| Formula | Space group | System | Method | Result |
|---|---|---|---|---|
| Ba7F12Cl2 | P-6 | Te substituting for Cl (18-fold site), 1 in 4 | r2SCAN | length of lattice vector a 10.71 Å; unit cell dimension c 4.208 Å; average of the 18 shortest interatomic distances from the doping site 3.597 Å; relative variation of the volume per atom 2.393 % |
| Ga2BiSbO8 | Cmmm | - | r2SCAN | length of lattice vector a 6.462 Å; b 6.635 Å; unit cell dimension c 6.288 Å |
| GaAl₅N₃P₃ | P3m1, No. 156 | - | r2SCAN | length of lattice vector a 3.477 Å; unit cell dimension c 17.15 Å |
| Mo₅B₂P | Fmmm, No. 69 | As at the P position, site fraction 1/4 | r2SCAN | length of lattice vector a 8.466 Å; b 8.473 Å; unit cell dimension c 11.13 Å; average of the 10 shortest interatomic distances from the doping site 2.632 Å; relative variation of the volume per atom 0.935 % |
| LaZn₂In | Pmma, No. 51 | - | r2SCAN | length of lattice vector a 5.382 Å; b 4.276 Å; unit cell dimension c 7.751 Å |
| Si₄CSn₃ | Cm, No. 8 | - | r2SCAN | length of lattice vector a 6.869 Å; b 3.957 Å; unit cell dimension c 13.24 Å; mass density 4.435 g/cm^3; ⟨d_NN⟩ 2.341 Å; average distance from C to its 4 nearest neighbors 2.334 Å |
| TiCoAl | I4mm | Zr substituting for Ti, 1 in 9 | r2SCAN | length of lattice vector a 2.834 Å; unit cell dimension c 10.18 Å; average of the 13 shortest interatomic distances from the doping site 2.808 Å; relative variation of the volume per atom 1.725 % |
| Hf₃CP | Cmcm, No. 63 | S at the C position, site fraction 1/6 | r2SCAN | length of lattice vector a 3.435 Å; b 11.01 Å; unit cell dimension c 8.583 Å; average of the 6 shortest interatomic distances from the doping site 2.433 Å; relative variation of the volume per atom 2.201 % |
| FeCo₃B₄ | Pm, No. 6 | Ga at the Co position (site 1 of 3), site fraction 1/12 | r2SCAN | length of lattice vector a 3.922 Å; b 3.005 Å; unit cell dimension c 5.303 Å; average of the 7 shortest interatomic distances from the doping site 2.244 Å; relative variation of the volume per atom 1.730 % |
| MgTa2O6 | P42/mnm | Mo substituting for Mg, 1 in 4 | HSE06 | length of lattice vector a 4.775 Å; unit cell dimension c 9.103 Å; average of the 6 shortest interatomic distances from the doping site 2.131 Å; relative variation of the volume per atom 1.291 % |
| Ta₄WC₂N₃ | P3m1, No. 156 | Nb at the Ta position (site 2 of 4), site fraction 1/16 | r2SCAN | length of lattice vector a 2.953 Å; unit cell dimension c 14.37 Å; average of the 6 shortest interatomic distances from the doping site 2.247 Å; relative variation of the volume per atom 0.042 % |
| Ti₃VO₆ | Pm, No. 6 | Zr at the Ti position (site 2 of 3), site fraction 1/9 | PBEsol | length of lattice vector a 4.974 Å; b 2.952 Å; unit cell dimension c 7.414 Å; average of the 6 shortest interatomic distances from the doping site 2.134 Å; relative variation of the volume per atom 2.503 % |